{"formula": "Cu3AsSe4", "sg": "I-42m, #121", "case": "+3.6% shear strain between [100] and [001]", "xc": "MACE-MPA-0 (machine-learned potential)", "E_strain [meV atom⁻¹]": 1.788, "shear stress [GPa]": 0.712}